DFT results

formula  symmetry  system  functional  remark  result
gaseous HfO2  -  name: hafnium dioxide  ωB97M-V//ωB97X-D3(BJ)  -  electron affinity E(optimized neutral) − E(optimized anion) 2.07 eV
Sr/Ta co-substituted Pca2₁ HfO2 (Sr on 3.12% of cation sites, Ta on 6.25% of cation sites)  -  zero stress, single Hf29Ta2SrO64 SQS, homogeneous polarization switching via the tetragonal phase  DFT-LDA  not checked against measurements  ferroelectric switching barrier 66.0 meV per formula unit; end-point energy difference of the switching path (final minus initial) at fixed dopant arrangement -5.5 meV per formula unit; Ps along c (ΔP/2) 56.7 μC cm⁻²
first transition state in the aqueous cleavage of the Si-C bond of Si(OH)F2-CH2SiH3 (a cluster model of SiC or SiCO) by water (helped by ethylenediamine)  -  3 further explicit waters, etchant at 1 mol/L, associative path; at this point: Si-O forms and H transfer  ωB97M-V/SMD//B3LYP-D4  -  Si-C WBO (bond to leaving group) 0.80; IAO net charge q(Si) of the central atom 1.92 e; intrinsic atomic orbital (IAO) charge of the departing carbon -1.14 e; Wiberg bond index of the forming Si–O bond 0.13
beta-Ga2O3  C2/m, monoclinic  complex formed by a S-on-O substitution and a vacancy on the Ga sublattice (S_O–V_Ga), spin-1/2 center with net charge 0 and roughly C1 symmetry, on the gallium site surrounded by 4 O at 1.84 Å on average and the oxygen site surrounded by 3 Ga at 1.87 Å on average  r²SCAN on HSE06 geometries  a lower, rearranged state exists  total net spin on gallium atoms 0.03 electrons; total net spin on oxygen atoms 0.43 electrons; total net spin on sulfur atoms 0.53 electrons
shorted capacitor of wurtzite Al0.67Sc0.33N (0001) on Pt(111) and under Nb-ended NbN(111)  -  8 cation planes thick, ordered alloy with zigzag chains of the rarer cation, fcc Pt and rock-salt NbN strained to fit the film, abrupt single-domain model, polarized toward the top interface, planes counted from the interface that the polarization points away from  r²SCAN+rVV10  not checked against measurements; the top electrode is strained by up to 5.0%  mean QTAIM charge of the cations in cation plane 7 2.22 e; mean QTAIM charge of the cations in cation plane 8 1.69 e
hexagonal La2O3  -  complex formed by a F-on-O substitution and a vacancy on the O sublattice (F_O–V_O), lowest-energy configuration for each charge state  HSE06 hybrid DFT  the spin is unsure; the supercell may bias an open shell's anisotropy; not checked against measurements  lowest principal value of the elastic dipole tensor for q = -2, EF = E_VBM (positive = expansive) 4.6 eV; second-largest principal value of the elastic dipole tensor Pij at q = -2 with the Fermi level at the valence band edge (positive sign for expansion) 11.0 eV; highest elastic dipole principal value for the defect with charge -2, Fermi level at the top of the valence band (expansion positive) 13.1 eV
ferroelectric orthorhombic HfO2  -  complex formed by a Zr-on-Hf substitution and a vacancy on the O sublattice (Zr_Hf–V_O), charge -1, spin 1/2, on the O site with 4 Hf at a mean 2.18 Å, about C1 symmetry, nucleus: Hf with 6 O at 2.08 to 2.20 Å, 3.33 Å from the atom with the most spin  DD-PBE0 on HSE06 geometries  the electron may be partly the host's own  spin-up minus spin-down electron count in the atom's Voronoi cell 0.099 electrons
a shorted capacitor of tetragonal (P4mm) PbTiO3 (001) between Cr(001) electrodes  -  16 cation planes thick, ending in TiO2 below and PbO above, bcc Cr strained to fit the film, abrupt single-domain model, at the bottom electrode  PBEsol on r²SCAN+rVV10 geometries  the same calculation in r2SCAN+rVV10 missed its lab check; carriers spilled into the film in r2SCAN+rVV10, so barriers and fields reflect a pinned band edge, not the interface; sensitive to the k-mesh; includes any change in the interface's bonding  n-type SBH difference between polarization states (away from minus toward the electrode) 0.44 eV
bixbyite-phase In2O3(111) after hydroxylation, with 3.4 μ-OH per nm²  -  etch step *In + *OH + HF(g) → *In-F + H2O(g) (HF turning OH into H2O), simulation box with 1.78 nm² in-plane area  r²SCAN+rVV10  -  In-F distance in the product between the atoms that were meant to bond 3.32 Å
reaction Ni(CH2CHCH2)(Cp)* → Ni(CH2CHCH2)* + (Cp)* on Si-terminated NiSi2(111) precovered with 5.2 CH2CHCH2 per nm²  -  slab area 1.15 × 10⁻¹⁴ cm² per cell  harmonic transition-state theory on RPBE//rev-vdW-DF2  counts from the reactant's rearranged layer; the top may be too high, as its layer is in a higher form than the reactant's; the search may have missed a lower arrangement of the layer; a lower path may have been missed; only an estimate, as no saddle converged; may be too fast, as any rise to the separated fragments isn't counted  log10 of the probability of reaction per impinging gas molecule at 300 °C, provided the layer does not block it -53.2
amorphous indium zinc oxide with an atomic In:Zn ratio of 1:1  -  Zn atom (bonded to 4 O; 4.00 Å from the defect) at an O vacancy (charge +2; the missing O was bonded to 2 In and 2 Zn; nearest metals In at 2.4 Å, In at 2.7 Å, Zn at 2.7 Å, Zn at 2.7 Å and Zn at 2.7 Å)  LAK on r²SCAN geometries  such values missed their lab check; a learned potential made the glass  ⁶⁷Zn quadrupole coupling constant (C_Q) 20.5 MHz
SiH2Cl2 adsorbed on bare InAs(110)  -  coverage 0.64 per nm², intact  r²SCAN+rVV10  at best metastable, as a reacted form is lower in r2SCAN+rVV10  deformation energy of the surface 0.02 eV; molecular deformation energy on adsorption 0.01 eV; adsorbate-surface interaction energy E_int at the adsorbed geometry -0.57 eV; non-local van der Waals contribution to the adsorption energy -0.28 eV; adsorption ΔZPE 0.02 eV; highest harmonic wavenumber of the adsorbate 2300 cm⁻¹
surface reaction Si3H8(ads) → SiH3SiH2SiH2(ads) + H(ads) on Ni/Si-terminated NiSi(111) initially covered with CH2CHCH2 at 1.7 per nm²  -  slab area 1.16 × 10⁻¹⁴ cm² per cell  rev-vdW-DF2  the saddle has no imaginary mode on a rigid slab; the saddle is mainly another motion than the bond's breaking  breaking Si-H bond distance at the TS 1.52 Å; net QTAIM charge on the adsorbate in the transition state -0.05 e; ΔZPE‡ (forward) -0.02 eV
OsAl  Pm-3m  free-standing 0.81 nm diameter [111] nanowire, 20 atoms per repeat, as Al10Os10, 300 K, current along the wire, by projection on atomic spheres  r2SCAN meta-GGA  partly reconstructed from the ideal cut; magnetic here, unlike the bulk, perhaps spuriously; functionals differ widely on its moments; another spin state competes; another spin state is nearly tied, and may conduct very differently  relative contribution of under-coordinated atoms to the ballistic conductance 85.0 %
clean Pt(111)  -  Si atom (in C6H18N3Si; bonded to 3 N, and to Pt of the surface) of reacted SiH(NMe2)3 (split into C6H18N3Si (on Pt) and H (on Pt)), at a coverage of 0.94/nm²  RPBE ΔSCF on r²SCAN+rVV10 geometries  its lab check passed, but had no case like this; other products may be lower  Si 2p3/2 binding energy (referenced to the Fermi level, calibrated to one measured line) 101.02 eV
gas-phase dissociation NbO(OH)(OiPr)2 → NbO(OH)(OiPr) + OiPr  -  -  ωB97M-V//ωB97X-D3(BJ)  not checked against measurements  ΔE_diss(0 K) 4.68 eV